DFT results

Crystal & Symmetry & System & Method & Remark & Result \\
\hline
splitting of chemisorbed CH2NH into adsorbed CH2N and a hydrogen adatom on Al-terminated Ni2Al3(10-11) & - & - & harmonic transition-state theory on optB88-vdW//rev-vdW-DF2 & the same calculation in rev-vdW-DF2 missed its lab check on barriers; the surface itself rearranges & base-10 logarithm of the forward reaction rate constant in s⁻¹ at 200 °C -1.9; base-10 logarithm of the forward reaction rate constant in s⁻¹ at 300 °C 0.8; base-10 logarithm of the forward reaction rate constant in s⁻¹ at 400 °C 2.7; log10 of the reverse reaction rate per site in s⁻¹ at unit coverages and 300 °C -1.9; common logarithm of the reaction probability per molecule striking the surface from the gas at 300 °C 0.0 \\
antiparallel bilayer of H-WTe2 on PtS2 in AbC BaB stacking & - & stacking sequence read from the bottom up, capital letters denote anions, lattice-matched by strain & HSE06-D3(BJ) on r²SCAN+rVV10 geometries & not checked against measurements; sensitive to the layer spacing, which this method didn't relax & energy relative to AbC AcA stacking 41.02 meV per unit cell \\
regular Al-O bond in the near-interface region of Al2O3 on the (001) surface of Ge & - & 0.9 Å into the amorphous Al2O3 from interface 1, the upper (001) face of Ge against Al2O3, total charge 0, reaction: Al-O + HF → Al-F + H-O & DFT-r2SCAN & one path at one site in one model; a route with other bond changes is lower; the end is hardly a minimum; not checked against measurements & reverse barrier 0.01 eV \\
tetragonal ZrO2:Mg,W (P42/nmc, 6.25% Mg and 6.25% W relative to all cations) & - & stress-free, Zr28Mg2W2O64 SQS supercell, one configuration & HSE06 on r²SCAN+rVV10 geometries & not checked against measurements; the tetragonal cell is distorted, and is tetragonal only on average & highest occupied state relative to that of the ferroelectric Pca2_1 phase (anion alignment) -0.14 eV; ΔE_C relative to the polar Pca21 phase (aligned at the anions) 0.20 eV \\
five-coordinate site of GaF3(01-12) & - & top Ga atom (originally bonded to 5 F) carrying 2 H (the surface has 2 F fewer), 2.01 nm^2 surface supercell & r²SCAN+rVV10 & a state may be metastable & QTAIM charge of the Ga atom 1.80 e; net Bader charge of all ligands -0.73 e; Δz of the Ga atom (positive outward) 0.39 Å; shortest bond length between the Ga atom and the surface 1.92 Å; number of surface atoms still bonded to the Ga atom 4 \\
monoclinic ZrO2 & P21/c & Cl on O's site next to Nb on Zr's site, charge 0, spin 1, on the O site with 3 Zr at a mean 2.09 Å, about C1 symmetry, nucleus: Cl with 1 Nb at 2.36 Å, 2 Zr at 2.44 to 2.62 Å and 3 O at 2.65 to 2.71 Å, part of the defect, 2.36 Å from the atom with the most spin & PBEsol on HSE06 geometries & - & ³⁵Cl NQCC 11.3 MHz; net spin within the atom's Voronoi cell 0.057 electrons \\
Ti-terminated TiN(111) slab, bare & - & etch step CCl4(g) → CCl (on 3 Ti) + 3 Cl (each on 3 Ti) (CCl4 breaking its C-Cl bond), 0.93 nm^2 surface supercell & RPBE//r²SCAN+rVV10 & not checked against measurements; its electronic state is in doubt; r2SCAN+rVV10's magnetism here may be an artefact & ΔE_rxn (separated reactants → product) -9.85 eV \\
(10-10)-cut slab of B4 (wurtzite, P63mc) ZnO with 6 cationic layers and vacuum on both sides & - & unpassivated slab, 2×1 in-plane supercell, 1 Mg in place of Zn per 34 Å², dopants in the outermost cation plane & r²SCAN+rVV10 & not checked against measurements & solution energy (taking up rock-salt MgO and giving off wurtzite ZnO) 0.233 eV per Mg; vacuum-level step change ΔΔE_vac (doped minus undoped, dopant side minus opposite side) 0.00 eV \\
zinc-blende boron nitride & - & substitutional carbon impurity at the nitrogen site paired with a substitutional carbon impurity at the nitrogen site (CN–CN), charge +1, spin 1/2, about C2v symmetry, nucleus: C with 3 B at 1.57 to 1.59 Å, part of the defect and with the most spin, mean of 2 alike & DD-PBE0 on HSE06 geometries & - & ¹³C isotropic hyperfine parameter a_iso 5.22 MHz; dipolar part of the ¹³C hyperfine interaction, (A∥ − A_iso)/2 22.1 MHz; net spin within the atom's Voronoi cell 0.159 electrons \\
cubic La2O3 & Ia-3 & interstitial Ar, with the pure elements as reservoirs & r²SCAN with HSE06 band edges & a lower state may be missing; not checked against measurements & formation energy (E_F = E_g/2) 2.82 eV; equilibrium charge state for a mid-gap Fermi level 0.00 e \\
abstraction reaction SiF4 + SiCl3 → SiF3 + SiCl3F in the gas phase & - & - & ωB97M-V//ωB97X-D3(BJ) & this method missed its lab check on activation energies & enthalpy of activation at 298 K (doublet pathway, from separated reactants) 125.7 kJ/mol \\
wurtzite aluminum nitride & - & substitutional platinum impurity at the aluminum site (PtAl), defect charge -2, electron spin 1/2, point symmetry ~C1 & DFT-HSE06 & - & total spin population on the Al atoms 0.05 electrons; total spin population on the N atoms 0.32 electrons; total spin population on the Pt atoms 0.63 electrons \\
amorphous InGaZnO_x (In/Ga/Zn molar ratio 5/1/3) & - & 40 In atoms, quenched, defect-free, sample ID 5 & DFT-r2SCAN & not checked against measurements; a learned potential made the glass & site-averaged In 1s binding energy shift ΔE_B neglecting final-state effects for the 19 atoms with a first coordination shell of 5 O, relative to the overall In average 0.05 eV; site-averaged In 1s binding energy shift ΔE_B neglecting final-state effects for the 19 atoms with a first coordination shell of 6 O, relative to the overall In average -0.06 eV \\
anatase TiO2 & I41/amd & vanadium (V, which isn't a vacancy) on Ti's site, charge 0, spin 1/2, about Cs symmetry, nucleus: Ti with 6 O at 1.90 to 1.99 Å, 3.77 Å from the atom with the most spin, mean of 2 alike & r²SCAN on HSE06 geometries & - & net spin within the atom's Voronoi cell 0.010 electrons \\
a-InGaZnO4 cooled at a rate of 270 × 10¹² K/s & - & Zn atom (bonded to 4 O; 2.56 Å from the defect) at interstitial H (charge +1; as a hydroxyl; nearest metals Zn at 2.3 Å, Zn at 2.6 Å, In at 2.7 Å, Ga at 2.7 Å and Zn at 2.7 Å) & DFT-r2SCAN & not checked against measurements; a learned potential made the glass; without the cell's charged background, about 0.2 eV higher per unit of positive charge; with the core hole its sign may differ & initial-state contribution to the Zn 1s binding energy shift from the average over Zn atoms in the defect-free film 0.92 eV; initial-state Zn 1s core-level binding energy shift relative to the same atom in the defect-free structure 0.29 eV \\
oxygen interstitial close to the amorphous HfO2/amorphous InGaZn4O7 interface & - & d = 0.1 Å from interface 2 into a-HfO2, bonding: 1 O (q = +2), 2 Hf + 1 In (q = -2) & DFT-r2SCAN & one site in one model; the glass itself may hold the carrier; the defect moves or rebonds away from this site; not converged with the cell's size; the same calculation in HSE06 missed its lab check & 0/-2 trap level above the valence band edge of amorphous InGaZn4O7 0.74 eV \\